Computed values

When the (010) Y3CoTe surface in P2_1/m, monoclinic (11.6 Å thick film) is calculated with DFT-PBEsol, the surface energy is 1.19 J/m². When a neutral O interstitial (O_{i}) in La3Ru2Zn9 in C2/m, monoclinic (28-atom simulation cell) is calculated with vdW-DF3-opt2, the density of states within about 0.4 eV of the Fermi level is 0.576 states/eV per atom.